Computed values

[TM] PdPtGe in P63mc, +2.4% biaxial strain in the (0001) plane, other dimensions held: density of states within about 0.2 eV of the Fermi level = 0.358 states/eV per atom
[PET-OMAD-S (machine-learned potential)] double perovskite Ba2YSbO6 in Fm-3m, +2.25% shear strain between [110] and [001]: energy relative to the unstrained cell = 1.609 meV/atom, shear stress = 1.539 GPa
[PET-OMAD-S (machine-learned potential)] Cu2SiSeS2 in Cc (remark: without LO-TO splitting): highest zone-center phonon frequency = 506 cm⁻¹
[evGW0@r2SCAN] In2Al4As5P in P3m1, on the lattice of Ga2Al4As5P: calculated smallest direct gap = 2.147 eV
[r2SCAN+rVV10] hcp Ar (remark: doubtful): hole mass (harmonic mean over directions) = 2.638 m_e
[rMS-RPBEl] CrB3 in R-3m: calculated band gap = 0.0 eV
[DFT (LDA)] Fe3MnNi8 in C2/m: net magnetic moment = 1.3 μB per atom
[HSE06+D3] GaBr2I in C2/m, on the lattice of ScBr2I: mean distance to the nearest neighbour = 2.627 Å, mean distance from the Ga site to its 6 nearest neighbours = 2.654 Å
[r2SCAN+D3(BJ)] CClN in I4mm: density = 1.456 g/cm³, mean distance to the nearest neighbour = 1.309 Å, lattice constant c = 5.645 Å, mean distance from the Cl site to its first shell of neighbours = 1.612 Å
[DFT (r2SCAN)] Hf2TiO5 in Cmc21, at 4 GPa: largest spin moment on one atom = 1.295 μB
[DFT (LDA)] C30H18 in P21/c: calculated band gap = 2.5 eV
[WC] anatase-type ZrO2 in I41/amd (remark: doubtful: it includes the strain energy of another functional's geometry): energy relative to the Pca21 structure = 37.49 meV/atom